First-principles data

When tetragonal intermetallic Mg2ScZn in P4mm is calculated with r2SCAN+SOC, the computed VBM–CBM gap is 0.00 eV.
We ran DFT (LDA) on monoclinic Al1 Cl2 I1 in C2/m (using the GaCl2I cell parameters) and found that its lowest zone-centre optic mode frequency (negative when imaginary) is 37.06 1/cm.
When matlockite-type BaFCl in P4/nmm (+2.4% shear strain between [001] and [110]) is calculated with DFT-PBEsol, the E_strain is 0.832 meV/atom and the stress in shear is 0.494 GPa.
When Ni2SnIn in P4/mmm is calculated with DFT-r2SCAN (remark: without LO-TO splitting), the ω_max(Γ) is 194 1/cm.
When CaSn4S5 in Immm is calculated with r2SCAN+rVV10, the V/N is 24.1 Å^3/atom.
When trigonal cesium indium scandium sulfide Cs2InScS4 in P-3m1 is calculated with DFT-PBEsol, the formation energy from the elements is -1.34 eV/atom.
We ran DFT-PBEsol on TaNi5 in F-43m (-1.2% uniaxial strain along [111]) and found that its DOS within ~0.2 eV of E_F is 0.735 states/eV per atom, its E_strain is 1.714 meV/atom and its uniaxial stress (tension positive) is -4.052 GPa.
We ran DFT-PBEsol on tetragonal ordered Zn0.5Hg0.5Sn0.5Ge0.5P2 in I-4 and found that its elastic stiffness coefficient c33 is 108.4 GPa, its elastic stiffness coefficient c44 is 52.50 GPa, its maximum zone-centre vibrational frequency of the computational cell is 372.4 1/cm, its energy relative to the composition-weighted average of Hg2SnGeP4 and Zn2SnGeP4 in their I-4 forms is -3.473 meV/atom, its polycrystalline Poisson's ratio ν (Hill average) is 0.272 and its longitudinal sound velocity v_l (polycrystalline) is 4.844 km s⁻¹.
When Ga6P2As3Sb in P-4m2 is calculated with HISS, the computed E_g (direct) is 1.736 eV.
We ran HSE03 on MoP in P-6m2 and found that its DOS within ~0.2 eV of E_F is 0.312 states/eV per atom and its avg. Fermi velocity v_F is 7.409 10⁵ m/s.
We ran DFT-HSE06 on Ti2AlSn in I-4m2 and found that its formation energy from the elements is -0.39 eV/atom.
We ran r2SCAN+rVV10 on monoclinic Se1 Te1 W1 in Cm and found that its maximum zone-centre vibrational frequency of the computational cell is 284.6 1/cm.